Compound & Space group & Case & Functional & Remark & Result \\
\hline
ReSSe & P-6m2, no. 187 & - & PBE+D3(BJ) & - & wavenumber of the lowest-lying optical phonon at the Brillouin zone centre (negative if imaginary) 28.77 cm^-1 \\
fluorite-type CuAl₂ & - & - & GGA-PBEsol & - & wavenumber of the lowest-lying optical phonon at the Brillouin zone centre (negative if imaginary) 264.2 cm^-1 \\
niobium(IV) telluride & - & atomically thin sheet & GGA-PBE & - & wavenumber of the lowest-lying optical phonon at the Brillouin zone centre (negative if imaginary) 101.0 cm^-1 \\
FeRuIn₂O₆ & R3, no. 146 & - & MACE-MPA-0 (machine-learned potential) & - & wavenumber of the lowest-lying optical phonon at the Brillouin zone centre (negative if imaginary) 115.0 cm^-1 \\
niobium disilicide & I4/mmm, no. 139 & lattice parameters set to WSi₂ values & optB88-vdW & - & wavenumber of the lowest-lying optical phonon at the Brillouin zone centre (negative if imaginary) 284.4 cm^-1 \\
Zn₂GaNi & P4/mmm, no. 123 & - & PET-OMat-S (machine-learned potential) & - & wavenumber of the lowest-lying optical phonon at the Brillouin zone centre (negative if imaginary) 40.85 cm^-1 \\
In3GaTe2Se2 & P3m1 & -1.5% uniaxial strain along [1-100] & r²SCAN+rVV10 & - & wavenumber of the lowest-lying optical phonon at the Brillouin zone centre (negative if imaginary) 16.29 cm^-1 \\
wurtzite gallium monophosphide & - & - & GFN1-xTB (tight binding) & - & wavenumber of the lowest-lying optical phonon at the Brillouin zone centre (negative if imaginary) 71.24 cm^-1 \\
cubic perovskite calcium metastannate & Pm-3m, no. 221 & - & r²SCAN & - & wavenumber of the lowest-lying optical phonon at the Brillouin zone centre (negative if imaginary) -121.9 cm^-1 \\
hcp cobalt metal & P6₃/mmc, no. 194 & - & revPBE & - & wavenumber of the lowest-lying optical phonon at the Brillouin zone centre (negative if imaginary) 144.1 cm^-1 \\
O3-VNaO₂ & - & +3% (001) biaxial strain, out-of-plane dimension fixed & GGA-PBEsol & not the ground state & wavenumber of the lowest-lying optical phonon at the Brillouin zone centre (negative if imaginary) 165.8 cm^-1 \\
NiBr2 & R-3m & - & PBE+D3(BJ) & - & wavenumber of the lowest-lying optical phonon at the Brillouin zone centre (negative if imaginary) 104.0 cm^-1 \\
CoCu2 & Fm-3m & - & LDA & - & wavenumber of the lowest-lying optical phonon at the Brillouin zone centre (negative if imaginary) 183.8 cm^-1 \\
Cs2SeBr6 & Fm-3m & +2.4% uniaxial strain along [111] & GGA-PBEsol & - & wavenumber of the lowest-lying optical phonon at the Brillouin zone centre (negative if imaginary) 34.33 cm^-1; mean electronic dielectric constant ε_∞ 4.407; zero-frequency electronic refractive index (directional average) 2.099; Δn (n_e − n_o) -0.044 \\
PbCl2-type barium diiodide & - & +1.5% isotropic strain within the (001) plane & GGA-PBE & - & wavenumber of the lowest-lying optical phonon at the Brillouin zone centre (negative if imaginary) 15.77 cm^-1 \\
GaAl3P2As2 & P3m1 & - & GGA-PBEsol & - & wavenumber of the lowest-lying optical phonon at the Brillouin zone centre (negative if imaginary) 55.20 cm^-1; mean electronic dielectric constant ε_∞ 9.701; zero-frequency electronic refractive index (directional average) 3.115 \\